At the r2SCAN meta-GGA level, CaCuN [P42/mmc] shows an energy of formation of -0.7 eV per atom.